First-principles data

orthorhombic La<sub>4</sub>PdAg<sub>3</sub> [Pmm2], neutral Ag vacancy defect (site 1 of 3), cell size N<sub>atoms</sub> = 32; r2SCAN; average outward displacement of the defect's nearest neighbors -0.040 Å; maximum host-atom displacement 0.122 Å